Simulation summary

According to PBEsol on r²SCAN+rVV10 geometries, a shorted capacitor of polar (Pca21) HfO2 (111) between Ru(0001) electrodes (6 cation planes thick, hcp Ru strained to fit the film, abrupt single-domain model, polarization counted from cubic fluorite, with 1/2 F added for each outermost cation at its top interface, polarized toward the top interface) (remark: not checked against measurements; includes any change in the interface's reconstruction) has an energy change from the stoichiometric interface (relative to F2 at 0 K, uncorrected) of -3.39 eV per F added.